DFT results

1. Ni(acac)2 adsorbed on Ni/Si-terminated NiSi(111) precovered with 1.3 acac per nm², 1.54 nm² cell, acac: acetylacetonate: rev-vdW-DF2 longest Ni-O bond length within the adsorbate 2.19 Å